Ti3Al2 intermetallic (#166) by r2SCAN meta-GGA -> lowest optical phonon at the zone centre (negative if imaginary) 187.3 cm⁻¹
Nb2WTiC4 (niobium tungsten titanium carbide) (#156) by PET-OMat-S (machine-learned potential) -> lowest optical phonon at the zone centre (negative if imaginary) 68.44 cm⁻¹
RbAgF2 (rubidium silver fluoride) (#166) by r2SCAN meta-GGA -> lowest optical phonon at the zone centre (negative if imaginary) 72.52 cm⁻¹, mean electronic relative permittivity 2.309, long-wavelength refractive index (mean over directions) 1.520, birefringence (extraordinary less ordinary index) -0.025
Zr6PtCu (Pm-3) by DFT (PBEsol) -> lowest optical phonon at the zone centre (negative if imaginary) 95.42 cm⁻¹
Sc2HfTe4 (scandium hafnium telluride) (#65), under biaxial strain of +2% in the (001) plane by SevenNet-0 (machine-learned potential) -> lowest optical phonon at the zone centre (negative if imaginary) -39.43 cm⁻¹
Ba2MgO3 (barium magnesium oxide) (#71) by BEEF-vdW -> lowest optical phonon at the zone centre (negative if imaginary) -221.7 cm⁻¹
ordered In0.4Ga0.6As0.4Sb0.6 (#160), under biaxial strain of +1% in the (10-10) plane by DFT (PBEsol) -> lowest optical phonon at the zone centre (negative if imaginary) 28.41 cm⁻¹
BaLaNO (R3m) by PET-OMat-S (machine-learned potential) -> lowest optical phonon at the zone centre (negative if imaginary) 56.39 cm⁻¹
AuAlTe2 (gold aluminum telluride) (#122) by MACE-MPA-0 (machine-learned potential) -> lowest optical phonon at the zone centre (negative if imaginary) 18.07 cm⁻¹
Ca2CdO3 (calcium cadmium oxide) (#71) by DFT-LDA -> lowest optical phonon at the zone centre (negative if imaginary) -194.5 cm⁻¹
Cs2KCuF6 double perovskite, under biaxial strain of -0.8% in the (111) plane by DFT (PBEsol) -> lowest optical phonon at the zone centre (negative if imaginary) 62.64 cm⁻¹
Li2ZnCl2Br2 (#65) by HSE06 hybrid DFT -> lowest optical phonon at the zone centre (negative if imaginary) 64.41 cm⁻¹